Calculated properties

HISS run on Pd5Ag2Cu2Sn3 [Imm2], -2.4% uniaxial strain along [001] finished: calculated E_g = 0.00 eV